Calculations on tetragonal Ga4Co3Ti in P4/mmm, tetragonal (lattice fixed to that of MnCo3Ga4) with HSE06 yield a calculated Eg of 0.00 eV.

With GAM, we obtain for orthorhombic MoTiN in Imma, orthorhombic a ΔHf of -0.35 eV per atom.

Calculations on BiRhI6 in C2 (-2.25% uniaxial strain along [100]) with rVV10 (remark: without LO-TO splitting) yield a highest optical phonon frequency at Γ of 189 cm-1.

With GW (G₀W₀@HSE06), we obtain for trigonal Zn3CdMg2Te6 in P3m1, trigonal (biaxially strained by +0.8% in the (0001) plane) a calculated Eg of 2.52 eV.

With r2SCAN, we obtain for orthorhombic W3MoN2 in Pmm2, orthorhombic a density of states N(E) averaged over approximately EF ± 0.4 eV of 0.342 states/eV per atom, a highest Γ-point phonon frequency of the simulation cell of 582.3 cm-1 and a mixing enthalpy with respect to Pmmn Mo2N and Pmmn W2N of 3.993 meV per atom.

With BEEF-vdW, we obtain for cubic Al2NiRh in Fm-3m, cubic a lowest zone-centre optic mode frequency (negative when imaginary) of 164.6 cm-1.

With PBEsol, we obtain for orthorhombic YGe3 in Cmcm, orthorhombic ((010)-plane biaxial strain: +2.4%, cell clamped out of plane) (remark: without LO-TO splitting) a highest optical phonon frequency at Γ of 244 cm-1.

With SevenNet-0+D3(BJ) (machine-learned potential), we obtain for orthorhombic Al2BiLaO6 in Imm2, orthorhombic a ΔHf of -2.84 eV per atom.

Calculations on trigonal Bi4S4ICl3 in P3m1, trigonal with HSE06+D3(BJ) yield an electron effective mass of 0.44 mₑ.

Calculations on rhombohedral Bi2MgTe4 in R-3m, rhombohedral (sheared by +1.2% between the [0001] and [1-100] axes) with LDA yield a strain energy of 0.413 meV per atom and a shear stress component of 0.356 GPa.

Calculations on Cs2AlH5 in P4/mmm with PBEsol yield a volume of 18.8 Å3/atom.

With r2SCAN, we obtain for LaMnNbO6 in P312 a total magnetic moment per atom of 0.33 μ_B/atom.